Calculated properties

## α-cristobalite SiO2(101) with 4.9 single silanols per nm², band of the Si-O stretch of O bonded to Hf and Si (mixed with the Hf-O stretch of O bonded to Hf and Si; one mode per cell) at the reacting site before the step O-HfCl3* + H2O2 → O-HfCl2(OOH)* + HCl (earlier: HfCl4 binds at O-H and loses Cl as HCl), 1.6 nm² cell
r²SCAN+rVV10 results
remark: such values missed their lab check in r2SCAN+rVV10
harmonic vibrational frequency: 1029 1/cm
vibrational wavenumber in the harmonic approximation with hydrogen exchanged for deuterium: 1032 1/cm